Within PBEsol, a random distribution of Ti on the Si sublattice of orthorhombic titanium disilicide (TiSi2) in Fddd (Si-site fraction 9%, overall site fraction 6.2/100) is found to have a smallest nearest-neighbour separation between titanium atoms of 2.55 angstrom, a minimum Ti–Si nearest-neighbor distance of 2.47 angstrom and a smallest nearest-neighbour separation between silicon atoms of 2.41 angstrom.